| Compound | System | Theory | Remark | Defect binding energy at the domain wall, where positive values favour binding [eV] | Absolute domain-to-domain energy difference of the defect [eV] |
|---|---|---|---|---|---|
| B substituting for Al at the 180° domain wall on (10-10) in wurtzite AlN | zigzag polarity inversion boundary (IDB*), +4% biaxial strain normal to [0001], defect charge 0 e, one defect for every 94 Å² of boundary | PBEsol on r2SCAN+rVV10 geometries | not checked against measurements | 0.062 | 0.000 |